DFT results

At the RPBE ΔSCF on r2SCAN+rVV10 geometries level, a surface Co atom (bonded to H and 9 Co, and to Si of the adsorbate; 0.1 Å above the adsorbate-free surface's top heavy atom; one of 2 alike) beside reacted SiH2Cl2 (split into Cl2Si (on Co) and 2 × H (on Co)) on pristine Co(0001) (coverage 1.19 per nm²) (remark: its lab check passed, but had no case like this; its calibration, in a metal, may not carry over; other products may be lower; about the mean of a spin-split line) shows a Co 2p3/2 core-level binding energy (CLBE, Fermi-level reference, aligned to one measured peak) of 778.33 eV.
According to PBEsol ΔSCF on r2SCAN+rVV10 geometries, a surface Co atom (bonded to 7 Si, and to Si of the adsorbate; 0.4 Å below the adsorbate-free surface's top heavy atom) beside reacted SiF4 (split into F3Si (on Co) and F (on Si)) on clean Si-Co-Si trilayer-terminated CoSi₂(111) (coverage 0.91 per nm²) (remark: its lab check passed, but had no case like this; its calibration, in a metal, may not carry over; other products may be lower) has a Co 2p3/2 core-level binding energy (CLBE, Fermi-level reference, aligned to one measured peak) of 778.70 eV.